{"formula": "amorphous In-Ga-Zn oxide (In:Ga:Zn = 1:1:2)", "case": "O atom (bonded to 1 In, 2 Ga and 1 Zn at 1.88 to 2.11 Å), defect-free, quenched sample 4", "xc": "HSE06 on r2SCAN geometries", "remark": "such values missed their lab check; a learned potential made the glass", "C_Q (e²qQ/h) of ¹⁷O [MHz]": 3.37}
{"formula": "unsupported (100) nanosheet comprising 8 cationic layers of t-ZrO₂ (P42/nmc)", "case": "indexed using lattice parameters 3.6, 3.6 and 5.2 Å, applied biaxial strain of +1.5%, nothing adsorbed", "xc": "HSE06 on r2SCAN+rVV10 geometries", "remark": "this method missed its lab check; it may have no barrier to the lower form; only metastable; the k-mesh can miss a band edge", "average bulk-referenced IP of the two surfaces [eV]": 7.66}
{"formula": "w-aluminum nitride", "case": "Vac_N defect, charge -2, spin 1/2, about Cs symmetry, nucleus: N with 4 Al at 1.87 to 2.02 Å, 2.02 Å from the atom with the most spin, mean of 2 alike", "xc": "PBEsol on HSE06 geometries", "remark": "the sign means little, as η is near 1", "C_Q(¹⁴N) [MHz]": -0.41}
{"formula": "amorphous SiO₂ with 4.1×10¹⁴ OH/cm²", "case": "reaction O-H* + Hf(MeCp)2Me2 → O-Hf(MeCp)Me2* + MeCpH (Hf(MeCp)2Me2 = dimethylbis(methylcyclopentadienyl)hafnium), in-plane cell area 1.45 nm²", "xc": "r2SCAN+rVV10", "remark": "one patch of a glass that a learned potential made; the slab has a lower form", "bond distance of the new Hf-O bond in the final state [Å]": 1.98}
{"formula": "gaseous Mo(SiCl3)Cl3", "xc": "ωB97M-V//ωB97X-D3(BJ)", "remark": "the singlet is spin-contaminated, so the true gap may be twice this", "S–T gap (E_singlet − E_triplet) [kJ/mol]": 37.6}
{"formula": "hexagonal lanthanum oxide", "case": "Zn_La defect, net magnetization 0 μB (q = -1), 1 μB (q = -2)", "xc": "HSE", "remark": "one charge is never the lowest (negative U); such energies were too low in their lab check", "Franck-Condon photoionization energy for electron release from charge -2 [eV]": 1.95}
{"formula": "model Mo native-oxide surface (amorphous MoO₃, 4.1 OH sites/nm²) with respect to amorphous SiO₂ (4.1 OH sites/nm²)", "case": "initial uptake of tricarbonyl(trimethylenemethane)ruthenium after the inhibitor 3-hexyne (100 Pa; a full layer wherever it stays), precursor supplied at 10 Pa", "xc": "transition-state theory on optB88-vdW//r2SCAN+rVV10 (no better than guessing on published processes)", "remark": "r2SCAN+rVV10 missed its lab check on sticking probabilities; first steps on ideal surfaces, not a film's selectivity; one patch of a glass that a learned potential made; the limits are for a further step that takes 1 s or no time; the reference surface relaxed to a lower form; the slab has a lower form; this approach missed its lab check on selectivity; uptake on oxidised Mo is rough", "lower end of the estimated range of log10 of the oxidised Mo versus SiO₂ uptake-rate ratio at 250 °C": -11.3, "lower end of the estimated range of log10 of the oxidised Mo versus SiO₂ uptake-rate ratio at 350 °C": -9.3, "upper limit of log10 of the uptake rate on oxidised Mo over that on SiO₂ at 250 °C": -9.1, "upper limit of log10 of the uptake rate on oxidised Mo over that on SiO₂ at 350 °C": -5.3}
{"formula": "the gas-phase dissociative ionization e⁻ + MoOCl(OtBu) → MoOCl⁺ + OtBu + 2 e⁻", "xc": "ωB97M-V//ωB97X-D3(BJ)", "remark": "not checked against measurements", "thermochemical threshold E_th(0 K) [eV]": 12.50}
{"formula": "bare Rh(111) surface", "case": "O atom (in C4MoO4; bonded to C and Mo) of reacted Mo(CO)6 (split into C4MoO4 (on Rh) and 2 × CO (on Rh)), at a coverage of 1.01/nm²", "xc": "r2SCAN+rVV10", "remark": "other products may be lower", "r(O-C) [Å]": 1.22, "r(O-Mo) [Å]": 2.30, "height h above the top non-H atom of the adsorbate-free slab [Å]": 2.6}
{"formula": "amorphous Si₃₆F₈O₆₈ representing fluorosilicate glass (SiOF) with 7 at.% F", "case": "reaction Si-F + NH3 → Si-NH2 + HF of one molecule with one Si-F bond, at one typical bond of length 1.58 Å, where the Si under attack is bound to F at 1.58 Å and three O at 1.60, 1.62 and 1.62 Å, and the departing F to 1 Si", "xc": "r2SCAN+rVV10", "remark": "the glass is a bond-switching model", "zero-point energy correction to the pre-reaction complex energy (relative to the free gas and the empty glass) [eV]": 0.04, "ZPE correction to the barrier measured from the separated reactants (free gas and empty glass) [eV]": 0.02, "ZPE correction to the reaction energy (relative to the free gas and the empty glass, by-product removed to the gas phase) [eV]": -0.05}
{"formula": "bilayer of WSSe (S-W-Se from the bottom) on WSe2 with its upper layer shifted 5/6 of the cell's long diagonal from AbA AbA stacking", "case": "sites lettered from the bottom, anions in capitals, strained to a common lattice, AbA BcB is at 1/3", "xc": "r2SCAN+rVV10", "remark": "not checked against measurements", "relative energy with respect to AbA BcB stacking [meV per unit cell]": 47.54, "vertical separation between the closest atomic planes of neighboring layers [Å]": 3.535, "Δφ (electrostatic potential in vacuum, above minus below) [mV]": 666.8}
{"formula": "TaN (tantalum nitride)", "sg": "P6̄m2", "case": "Alᵢ defect", "xc": "r²SCAN", "remark": "not checked against measurements", "solution energy of Al relative to bulk Al [eV]": 9.62}